formula & symmetry & theory & volume [Å³/atom] \\
\hline
Mn$_{4}$Fe$_{8}$Co$_{3}$Ni & I4mm & PBEsol & 10.9 \\